Calculated properties

stepped H-terminated 4H-SiC(000-1) surface with bilayer-high steps, reaction H* → H(g) (desorption of a radical) at a surface Si atom at a step's edge, 2.62 nm² cell by r²SCAN+rVV10 (remark: not checked against measurements) => desorption energy 3.90 eV